Computed values

At the PBE level, AuAlSe₂ (P6₃/mmc, No. 194) shows an atomic volume of 24 Å^3/atom.

According to r²SCAN, BaSrZr₂O₆ (Fm3̄m, No. 225) (at the lattice parameters of BaCaZr₂O₆) has a mean nearest-neighbour distance of 2.253 Å and an avg. NN distance at the Sr site (12 neighbors) of 2.942 Å.

At the PBEsol level, Ni₃In₂Sb₂ (C2/m, No. 12) (+3% biaxial strain parallel to (001)) shows an atomic volume of 18 Å^3/atom.

At the PBE level, ordered Hf₀.₅Zr₀.₅O₂ (Pc, No. 7) (-1% biaxial strain parallel to (010)) shows a mh* (harmonic average over directions) of 1.904 mₑ.